{"formula": "tetragonal GeTe4Zn2(1 0 1) slab", "sg": "I-42m, #121", "case": "21.3 Å thick layer", "xc": "PBEsol", "E_surf [J/m2]": 0.3}
{"formula": "rhombohedral CaF6Si", "sg": "R-3, #148", "case": "neutral V_Si, 32-site supercell", "xc": "DD-r2SCANH", "remark": "doubtful", "computed maximum gap around the Fermi energy [eV]": 6.680}
{"formula": "hexagonal CuNiSiSr", "sg": "P-6m2, #187", "case": "neutral Cu_i, 32-site supercell", "xc": "PBEsol", "electronic density of states near the Fermi level (within about 0.4 eV) [states/eV per atom]": 0.488}
{"formula": "PdAgO2", "sg": "C2/m", "case": "neutral O vacancy (3-fold site), 24-atom cell, from the pure elements", "xc": "PBEsol", "defect formation enthalpy ΔH_f [eV]": 2.0}
{"formula": "monoclinic ordered In0.5Ga0.5Se0.125Te0.875", "sg": "Pm, #6", "case": "Ge_Ga (site 2 of 4), 1 of 8 replaced", "xc": "HSE06+D3(BJ)", "computed E_LUMO − E_HOMO [eV]": 0.000}
{"formula": "Fe2Co", "sg": "Fmmm", "case": "(001) surface, 11.9 Å film", "xc": "r2SCAN", "magnetic moment [μB per atom]": 2.4}
{"formula": "monoclinic Al2In4N3P3", "sg": "Cm, #8", "xc": "HSEsol", "electronic density of states near the Fermi level (within about 0.4 eV) [states/eV per atom]": 0.068}
{"formula": "orthorhombic AsCdPSr2(1 1 0) slab", "sg": "Cmc2_1, #36", "case": "12.6 Å thick layer", "xc": "PBEsol", "CBM depth below vacuum [eV]": 2.2}
{"formula": "rhombohedral Al3Mo2V2(0001) slab", "sg": "R-3m, #166", "case": "18.4 Å thick layer", "xc": "HSE06", "remark": "doubtful: it includes the strain energy of another functional's geometry", "E_surf [J/m2]": 2.3}
{"formula": "WMo", "sg": "Fd-3m", "case": "(111) surface, 14.5 Å film", "xc": "HSE06", "work function Φ [eV]": 4.2}
{"formula": "orthorhombic CoH3Sc", "sg": "Cmcm, #63", "xc": "HSE06", "electronic density of states near the Fermi level (within about 0.2 eV) [states/eV per atom]": 0.097}
{"formula": "tetragonal Ca2CuP3Pt7", "sg": "I-4m2, #119", "case": "neutral V_Ca, 26-site supercell", "xc": "PBEsol", "electronic density of states near the Fermi level (within about 0.4 eV) [states/eV per atom]": 0.476}
{"formula": "monoclinic F2MnO(0 1 0) slab", "sg": "P2_1/c, #14", "case": "4.9 Å thick layer", "xc": "HSE06", "maximum local spin moment [μ_B]": 4.084}
{"formula": "trigonal BaO8RuV2", "sg": "P-3m1, #164", "xc": "r2SCAN", "electronic density of states near the Fermi level (within about 0.4 eV) [states/eV per atom]": 0.208, "electron spin polarization in an energy window around E_F [%]": -98.12, "maximum local spin moment [μ_B]": 1.214}
{"formula": "MnFe11Ir4", "sg": "Pm-3m", "xc": "r2SCAN", "ρ_calc [g/cm³]": 11.61, "mean distance to the closest neighbouring atom [Å]": 2.543, "lattice parameter a [Å]": 5.903, "average nearest-neighbor distance around Fe (CN = 8) [Å]": 2.554, "average nearest-neighbor distance around Mn (CN = 8) [Å]": 2.583}
{"formula": "cubic Ba2O6RuTa", "sg": "Fm-3m, #225", "case": "In_Ta, 1 of 4 replaced", "xc": "r2SCAN+D3(BJ)", "substitution energy E_sub [eV]": 5.4}